Within harmonic transition-state theory on optB88-vdW//rev-vdW-DF2, the reaction CH3NCH* → CH3N* + CH* on Si/Ti-terminated C54-TiSi2(131) (axes a < b < c) (remark: the same calculation in rev-vdW-DF2 missed its lab check on barriers; the surface itself rearranges) is found to have a log10(k_1/s⁻¹), forward step, T = 200 °C of 2.0, a log10(k_1/s⁻¹), forward step, T = 300 °C of 4.0, a log10(k_1/s⁻¹), forward step, T = 400 °C of 5.5 and a log10(k_rev/s⁻¹) at 300 °C, per site at unit coverages of -5.9.